DFT results

With r2SCAN, we obtain for tetragonal Fe2Pt9Ag [P4/mmm] a mean atomic volume of 15 Å3/atom.
Calculations on monoclinic Pd6ZnIn3 [P2_1/m] with r2SCAN yield a mean atomic volume of 16 Å3/atom.
Calculations on tetragonal Ti2Ni2Al [P4/mbm] with r2SCAN yield a mean atomic volume of 14 Å3/atom.
Calculations on rhombohedral Sc8Ge3PSe4 [R-3m] with r2SCAN yield a mean atomic volume of 21 Å3/atom.